Simulation summary

monoclinic HfO2 in P21/c, Y on Hf's site next to Zr on Hf's site, charge 0, spin 1/2, about C1 symmetry, nucleus: Hf with 7 O at 2.04 to 2.21 Å, 2.14 Å from the atom with the most spin by PBEsol on HSE06 geometries (remark: the isotropic part lacks core polarization) => A_iso(¹⁷⁷Hf) -12.2 MHz, axial part (A∥ − A_iso)/2 of the ¹⁷⁷Hf hyperfine tensor -0.40 MHz